Simulation summary

HISS run on α-quartz GeO2 (P3121), Hf on Ge's site, net spin 1 μB at charge +1 and 0 μB at charge 0 (remark: such values missed their lab check) finished: E_em for electron capture at q = +1 (vertical, if radiative) = 4.49 eV, vertical photoionization energy for hole emission from charge state +1 = 2.42 eV
r2SCAN on r2SCAN+rVV10 geometries run on TiN(111), with a full layer of O in the places of the next N, and H on one O in three, Cl atom (in Cl3Ti; bonded to Ti; one of 3 alike) of the adsorbed product of the step O-H* + TiCl4 → O-TiCl3* + HCl, coverage 1.08 per nm² (remark: an idealized termination; the product may have lower forms) finished: Bader charge on Cl in the ground state = -0.52 e, Bader charge on Cl in the core-hole state, including the charge of the hole = 0.04 e, Bader electron gain ΔN of the adsorbate in response to core ionization (overestimates the transferred charge) = 0.69